Computed values

MACE-MPA-0 (machine-learned potential) run on Ta₂Ti₃CN₄ in P3m1 finished: average volume per atom = 10.5 Å³/atom
PBEsol on HSE06 bands with spin–orbit coupling run on BeO (beryllium oxide) in P4₂/mnm, +1.2% biaxial strain in the (001) plane finished: electron mobility averaged over all directions at 300 K = 425.1 cm²/Vs, mean mobility of electrons parallel to the strained plane at T = 300 K = 407.2 cm²/Vs, electron drift mobility at 300 K, perpendicular to the strain plane = 460.9 cm²/Vs
DD-RSH-CAM run on NaLiZnO2 in P3m1 finished: calculated smallest direct gap = 5.095 eV
MACE-MPA-0 (machine-learned potential) run on La₂NBi in P4/nmm (remark: without LO-TO splitting) finished: top zone-centre optical mode = 434 cm-1
LDA (VWN) run on Pd₅Ag₃ in Cmmm, +0.8% uniaxial strain along [010] finished: electronic DOS in a window of about ±0.2 eV centered on the Fermi energy = 0.852 states/eV per atom
DFT-LDA run on CaTa2O6 in P4/mmm finished: calculated smallest direct gap = 2.676 eV
HSE06@PBE run on MgCN₂ (magnesium cyanamide) in R-3m, at 4 GPa finished: calculated band-gap energy = 5.01 eV
r2SCAN meta-GGA run on K₂TlVSe₄ in I-42m finished: harmonic average of the effective mass of holes over crystal directions = 0.999 m0
r2SCAN meta-GGA run on Ag2TiSeTe2 in Cmc21, on the lattice of Ag2SnSeTe2 finished: calculated band-gap energy = 0.47 eV
HSE06 hybrid DFT run on BeCd₃Te₂Se₂ in Cmm2 finished: enthalpy of formation = -0.63 eV atom⁻¹
r²SCAN+D3(BJ) run on Mo₃SnS₇Te in P3m1 finished: enthalpy of formation = -0.68 eV atom⁻¹
GGA-PBEsol run on Li₂CdSnSe₂Te₂ in C2 finished: harmonic average of the effective mass of holes over crystal directions = 0.401 m0, polycrystalline shear modulus in the Voigt-Reuss-Hill approximation = 11.39 GPa, aggregate Young's modulus Y (VRH) = 30.43 GPa, Hill-averaged Poisson ratio = 0.336, speed of sound (longitudinal, polycrystalline) = 3.101 km/s